FeHf$_5$Te$_3$ (#62); DFT-r2SCAN; magnetisation 0.061 T; spin polarisation at Fermi level 9 %
Li$_3$V$_2$O$_4$F$_2$ (#11); r2SCAN+U; magnetisation 0.31 T